We ran r2SCAN meta-GGA on a neutral Ga vacancy (site 1 of 2) in InGaSb2 (P-4m2) (24-atom cell, from the pure elements) (remark: doubtful: it includes the strain energy of another functional's geometry) and found that its E<sub>f</sub> is 2.75 eV.